r2SCAN+rVV10 run on monoclinic (P21/c) HfO2 with Si on 12.5% of the cation sites, with the dopants filling adjacent cation planes in turn, normal to the polar phase's b axis, stress-free, Hf28Si4O64 cell (remark: not checked against measurements; the monoclinic phase is strongly distorted) finished: VRH bulk modulus = 214 GPa, polycrystalline shear modulus in the Hill approximation = 94 GPa
r²SCAN run on polar orthorhombic (Pca21) ZrO2 with Fe on 12.5% of the cation sites and compensating vacancies on 3.12% of the O sites, zero stress, one Zr28Fe4O62 special quasirandom structure (SQS) (remark: not checked against measurements; the polar phase is strongly distorted) finished: VRH bulk modulus = 177 GPa, polycrystalline shear modulus in the Hill approximation = 79 GPa
r2SCAN+rVV10 run on Y,Ge-codoped t-ZrO2 (P42/nmc) with 12.5% Y and 6.25% Ge on the cation sublattice and 3.12% of O sites vacant for charge compensation, zero stress, one Zr26Y4Ge2O62 special quasirandom structure (SQS) (remark: not checked against measurements) finished: VRH bulk modulus = 147 GPa, polycrystalline shear modulus in the Hill approximation = 39 GPa
r2SCAN+rVV10 run on charge-compensated Be-doped tetragonal HfO2 (P42/nmc) with Be on 9.38% of cation sites and vacancies on 4.69% of O sites, zero stress, one Hf29Be3O61 special quasirandom structure (SQS) (remark: not checked against measurements; the tetragonal cell is distorted, and is tetragonal only on average) finished: VRH bulk modulus = 190 GPa, polycrystalline shear modulus in the Hill approximation = 63 GPa
HSE run on layer-ordered yttrium-substituted HfO2 in the polar oIII phase (Pca2_1, 12.5 cat.% dopant filling consecutive cation planes in turn normal to a, compensated by V_O on 3.12% of the O sublattice), Hf28Y4O62 supercell, cell shape and volume relaxed to zero stress (remark: not checked against measurements) finished: VRH bulk modulus = 212 GPa, polycrystalline shear modulus in the Hill approximation = 97 GPa
r2SCAN+rVV10 run on tetragonal ZrO2 (P42/nmc) with Ce on 6.25% of cation sites in a layer-by-layer filling of adjacent cation planes normal to the polar phase's c axis, Zr30Ce2O64 supercell, cell shape and volume relaxed to zero stress (remark: not checked against measurements) finished: VRH bulk modulus = 192 GPa, polycrystalline shear modulus in the Hill approximation = 76 GPa
HSE run on Al,Nb-codoped polar orthorhombic HfO2 (Pca2₁) with 6.25% Al and 6.25% Nb on the cation sites, zero stress, one Hf28Al2Nb2O64 special quasirandom structure (SQS) (remark: not checked against measurements) finished: VRH bulk modulus = 184 GPa, polycrystalline shear modulus in the Hill approximation = 103 GPa
GGA-PBEsol run on polar orthorhombic (Pca21) Hf0.5Zr0.5O2 with Nd on 12.5% of the cation sites and compensating vacancies on 3.12% of the O sites, stress-free, one quasi-random Hf14Zr14Nd4O62 cell (remark: not checked against measurements) finished: VRH bulk modulus = 193 GPa, polycrystalline shear modulus in the Hill approximation = 82 GPa
LDA run on Y-doped polar orthorhombic (Pca2_1) Hf0.5Zr0.5O2 with Y on 6.25% of cation sites, compensating vacancies on 1.56% and uncompensated vacancies on 3.12% of the O sites, zero stress, one Hf15Zr15Y2O61 special quasirandom structure (SQS) (remark: not checked against measurements) finished: VRH bulk modulus = 215 GPa, polycrystalline shear modulus in the Hill approximation = 99 GPa
r2SCAN+rVV10 run on Lu,Nb-codoped polar orthorhombic HfO2 (Pca2₁) with 3.12% Lu and 3.12% Nb on the cation sites, zero stress, one Hf30LuNbO64 special quasirandom structure (SQS) (remark: not checked against measurements) finished: VRH bulk modulus = 225 GPa, polycrystalline shear modulus in the Hill approximation = 119 GPa
r2SCAN+rVV10 run on Si,Sn-codoped polar orthorhombic HfO2 (Pca2₁) with 3.12% Si and 3.12% Sn on the cation sites, zero stress, one Hf30SiSnO64 special quasirandom structure (SQS) (remark: not checked against measurements) finished: VRH bulk modulus = 191 GPa, polycrystalline shear modulus in the Hill approximation = 104 GPa
LDA run on Pca21-phase HfO2 with Mo on 6.25% and vacancies on 3.12% of the cation sites, the vacancies compensating the dopant charge, zero stress, one Hf29Mo2O64 special quasirandom structure (SQS) (remark: not checked against measurements) finished: VRH bulk modulus = 212 GPa, polycrystalline shear modulus in the Hill approximation = 109 GPa
r²SCAN run on La,P-codoped polar orthorhombic Hf0.5Zr0.5O2 (Pca2₁) with 6.25% La and 6.25% P on the cation sites, zero stress, one Hf14Zr14La2P2O64 special quasirandom structure (SQS) (remark: not checked against measurements; the polar phase is strongly distorted; a more distorted form of the stress-free polar phase is lower; uncertain, as one strain is very soft) finished: VRH bulk modulus = 158 GPa, polycrystalline shear modulus in the Hill approximation = 56 GPa
r2SCAN+rVV10 run on Si-substituted Hf0.5Zr0.5O2 (monoclinic, P21/c) with a Si cation fraction of 3.12%, zero stress, one Zr16Hf15SiO64 special quasirandom structure (SQS) (remark: not checked against measurements) finished: VRH bulk modulus = 194 GPa, polycrystalline shear modulus in the Hill approximation = 90 GPa
r²SCAN run on polar orthorhombic (Pca21) HfO2 with Ca on 9.38% of the cation sites and compensating vacancies on 4.69% of the O sites, zero stress, one Hf29Ca3O61 special quasirandom structure (SQS) (remark: not checked against measurements; the polar phase is strongly distorted; a more distorted form of the stress-free polar phase is lower) finished: VRH bulk modulus = 196 GPa, polycrystalline shear modulus in the Hill approximation = 84 GPa
GGA-PBEsol run on polar orthorhombic (Pca21) ZrO2 with Sc on 12.5% of the cation sites and compensating vacancies on 3.12% of the O sites, zero stress, one Zr28Sc4O62 special quasirandom structure (SQS) (remark: not checked against measurements) finished: VRH bulk modulus = 194 GPa, polycrystalline shear modulus in the Hill approximation = 78 GPa
r2SCAN+rVV10 run on 12.5 cation% Si-substituted m-phase ZrO2 (P21/c) with sequential dopant filling of contiguous cation layers stacked along the a direction of the polar phase, Zr28Si4O64 supercell, cell shape and volume relaxed to zero stress (remark: not checked against measurements; the monoclinic phase is strongly distorted) finished: VRH bulk modulus = 195 GPa, polycrystalline shear modulus in the Hill approximation = 85 GPa
GGA-PBEsol run on HfO2 (polar orthorhombic, Pca2_1) co-doped with Al on 12.5% and Ti on 6.25% of cation sites, with charge-compensating vacancies on 3.12% of the O sublattice, zero stress, one Hf26Al4Ti2O62 special quasirandom structure (SQS) (remark: not checked against measurements; the polar phase is strongly distorted; uncertain, as one strain is very soft) finished: VRH bulk modulus = 165 GPa, polycrystalline shear modulus in the Hill approximation = 72 GPa
r2SCAN+rVV10 run on tetragonal (P42/nmc) HfO2 with Ga on 18.8% of the cation sites and compensating vacancies on 4.69% of the O sites, stress-free, one quasi-random Hf26Ga6O61 cell (remark: not checked against measurements; the tetragonal cell is distorted, and is tetragonal only on average) finished: VRH bulk modulus = 198 GPa, polycrystalline shear modulus in the Hill approximation = 76 GPa
r2SCAN+rVV10 run on monoclinic (P21/c) ZrO2 with Al on 6.25% of the cation sites and F on 3.12% of the anion sites, stress-free, one quasi-random Zr30Al2O62F2 cell (remark: not checked against measurements) finished: VRH bulk modulus = 202 GPa, polycrystalline shear modulus in the Hill approximation = 84 GPa
r2SCAN+rVV10 run on polar orthorhombic (Pca21) Hf0.5Zr0.5O2 with Ba on 6.25% of the cation sites and compensating vacancies on 3.12% of the O sites, zero stress, one Hf15Zr15Ba2O62 special quasirandom structure (SQS) (remark: not checked against measurements) finished: VRH bulk modulus = 187 GPa, polycrystalline shear modulus in the Hill approximation = 98 GPa
r2SCAN+rVV10 run on monoclinic (P21/c) HfO2 with In on 6.25% of the cation sites and compensating vacancies on 1.56% of the O sites, stress-free, one quasi-random Hf30In2O63 cell (remark: not checked against measurements) finished: VRH bulk modulus = 193 GPa, polycrystalline shear modulus in the Hill approximation = 99 GPa
r2SCAN+rVV10 run on Mg-doped m-HfO2 (P21/c), 3.12 cat% Mg, with 1.56% compensating O vacancies, zero stress, one Hf31MgO63 special quasirandom structure (SQS) (remark: not checked against measurements) finished: VRH bulk modulus = 195 GPa, polycrystalline shear modulus in the Hill approximation = 100 GPa
LDA run on La,Nb-codoped polar orthorhombic ZrO2 (Pca2₁) with 3.12% La and 3.12% Nb on the cation sites, zero stress, one Zr30LaNbO64 special quasirandom structure (SQS) (remark: not checked against measurements) finished: VRH bulk modulus = 217 GPa, polycrystalline shear modulus in the Hill approximation = 106 GPa